When a free-standing (001) slab of polar orthorhombic (Pca21) HfO$_{2}$ with 6 cation layers ([001] polar axis, 1×2 in-plane cell, 1 F⁻ per 52 Å² cell added to the positive side, each paired with one F replacing O on the negative side) is calculated with LDA on r2SCAN+rVV10 geometries (remark: not checked against measurements), the vacuum level offset ΔE$_{vac}$ (positive polar face minus negative polar face) is 0.39 eV.
When the Cl$_{\mathrm{O}}$ defect in C-type Y$_{2}$O$_{3}$ (N↑ − N↓ equivalent to 0 μB at q = +1 and 1 μB at q = 0) is calculated with HISS (remark: this method missed its lab check), the E(+1/0) - E$_{VBM}$ is 5.57 eV and the E$_{CBM}$ - E(+1/0) is 0.85 eV.
When interstitial Au in zinc-blende GaAs in F-43m (charge +1) is calculated with r2SCAN (remark: such values missed their lab check; one k-point can split like atoms by about 0.3 eV), the As 3d core-electron binding energy shift ΔCEBE referenced to defect-free bulk (initial-state model, mean of 3 atoms at a distance of 2.5 Å from the defect centre) is 0.41 eV, the initial-state As 3d core-level binding energy shift relative to the pristine crystal for an atom 3.6 Å from the defect center is 0.26 eV, the As 3d core-electron binding energy shift ΔCEBE referenced to defect-free bulk (initial-state model, mean of 3 atoms at a distance of 3.7 Å from the defect centre) is 0.26 eV and the initial-state As 3d core-level binding energy shift relative to the pristine crystal for an atom 4.7 Å from the defect center is 0.31 eV.
We ran rev-vdW-DF2 on the reaction Rh(C2H4)2(acac)* + O* → Rh(CH3C(O)CHC(CH2)O)(C2H4)2* + OH* on Rh(211) precovered with 7.9 O per nm² (1.78 nm² cell, acac: acetylacetonate) (remark: this method missed its lab check on clean surfaces' barriers; the surface itself rearranges; the layer rearranges into a higher form than its reference, and a lower one may exist; the barrier may be too high, as the path starts above the reactants' lowest state) and found that its E$_{act}$ vs. separately adsorbed reactants is 1.43 eV.